| Crystal | System | Theory | Remark | Axial component of the ⁴⁷Ti hyperfine tensor, (A∥ − a_iso)/2 [MHz] |
|---|---|---|---|---|
| monoclinic HfO₂ | C_O–Ti_Hf complex, charge -1, spin 1/2, on the O site with 4 Hf at a mean 2.20 Å, about C1 symmetry, nucleus: Ti with 6 O at 1.93 to 2.36 Å and 1 C at 1.98 Å, part of the defect, 1.98 Å from the atom with the most spin | r²SCAN on HSE06 geometries | transition-metal guests' couplings missed their lab check; this charge is never the stable one; the orbital term is left out, and may be large; in a test radical the isotropic part was over 25% off the all-electron value | -0.68 |
| rutile TiO₂ | Ga_Ti–Vac_O complex, charge 0, spin 1/2, about C1 symmetry, nucleus: Ti with 6 O at 1.84 to 2.06 Å, 2.82 Å from the atom with the most spin | HSE06 | hardly checked against measurements for such a metal; the defect's images may have set the spin's place; the orbital term is left out, and may be large | -1.23 |
| AlN | O_N–Ti_Al complex, charge -1, spin 3/2, about C1 symmetry, nucleus: Ti with 3 N at 2.06 to 2.21 Å and 1 O at 2.16 Å, part of the defect and with the most spin | PBEsol on HSE06 geometries | transition-metal guests' couplings missed their lab check; the orbital term is left out, and may be large | -1.96 |
| GaAs | point defect Ti_Ga, charge -1, spin 1, about Td symmetry, nucleus: Ti with 4 As at 2.54 Å, part of the defect and with the most spin | r²SCAN on HSE06 geometries | transition-metal guests' couplings missed their lab check; the orbital term is left out, and may be large; in a test radical the isotropic part was over 25% off the all-electron value | 0.00 |
| 4H-SiC | C_Si–Ti_Si complex, 4H polytype, charge -1, spin 1/2, on the quasi-cubic site of Si and the quasi-cubic site of Si, about C1 symmetry, nucleus: Ti with 4 C at 2.05 to 2.10 Å, part of the defect and with the most spin | PBEsol on HSE06 geometries | transition-metal guests' couplings missed their lab check; the orbital term is left out, and may be large | -7.33 |
| MgO | Ti_Mg–Hᵢ complex, charge -1, spin 1, about C3v symmetry, nucleus: Ti with 1 H at 1.69 Å and 6 O at 2.23 to 2.25 Å, part of the defect and with the most spin | r²SCAN on HSE06 geometries | transition-metal guests' couplings missed their lab check; the orbital term is left out, and may be large; in a test radical the isotropic part was over 25% off the all-electron value | 3.84 |
| hafnon (HfSiO₄) | P_Si–Ti_Hf complex, charge 0, spin 1/2, about C2v symmetry, nucleus: Ti with 8 O at 2.08 to 2.63 Å, part of the defect and with the most spin | HSE06 | transition-metal guests' couplings missed their lab check; the orbital term is left out, and may be large | 19.0 |